Calculated properties

compound  space group  case  theory  density of states within about 0.4 eV of the Fermi level [states/eV per atom]  spin polarisation near the Fermi level [%]  largest spin moment on one atom [μB]
Mn2Se4Zn  Fd-3m, cubic  (001) plane strained biaxially by -1.5%  PBE  0.442  47.34  3.968